{"formula": "rhombohedral CdZnO2", "sg": "R3m, no. 160", "case": "+1% (0001) biaxial strain", "xc": "DFT-PBEsol", "energy relative to the unstrained cell [meV/atom]": 1.240, "mean in-plane stress, positive in tension [GPa]": 1.558}
{"formula": "4H-Ag", "sg": "P63/mmc, no. 194", "case": "uniaxial ε_[1-100] = +1.5%, ε⊥ = 0", "xc": "MACE-MPA-0 (machine-learned potential)", "energy relative to the unstrained cell [meV/atom]": 1.430, "uniaxial stress, positive in tension [GPa]": 1.645}
{"formula": "monoclinic Co6PdNi", "sg": "Pm, no. 6", "case": "-3% (001) biaxial strain", "xc": "EAM (force field)", "energy relative to the unstrained cell [meV/atom]": 24.50, "mean in-plane stress, positive in tension [GPa]": -12.09}
{"formula": "rhombohedral SiGe", "sg": "R-3m, no. 166", "case": "(0001) biaxial strain, ε∥ = +1.5%, ε⊥ = 0", "xc": "GFN1-xTB (tight binding)", "energy relative to the unstrained cell [meV/atom]": 5.732, "mean in-plane stress, positive in tension [GPa]": 2.532}
{"formula": "GeBiSbTe4", "case": "two-dimensional structure, biaxial strain ε∥ = +1%", "xc": "PET-MAD-S 1.6 (machine-learned potential)", "energy relative to the unstrained cell [meV/atom]": 1.271, "mean in-plane stress, positive in tension [N/m]": 0.880}
{"formula": "monoclinic Cd3In2SiO8", "sg": "Cm, no. 8", "case": "-1% (100) biaxial strain", "xc": "DFT-PBE", "energy relative to the unstrained cell [meV/atom]": 1.470, "mean in-plane stress, positive in tension [GPa]": -1.543}
{"formula": "rock-salt RbH", "case": "+1.5% (001) biaxial strain", "xc": "PET-MAD-S 1.6 (machine-learned potential)", "energy relative to the unstrained cell [meV/atom]": 1.263, "mean in-plane stress, positive in tension [GPa]": 0.480}
{"formula": "Hg2PI", "sg": "R3m", "case": "+2.4% uniaxial strain along [11-20], other dimensions held", "xc": "PBE+D3(BJ)", "energy relative to the unstrained cell [meV/atom]": 2.996, "uniaxial stress, positive in tension [GPa]": 1.321}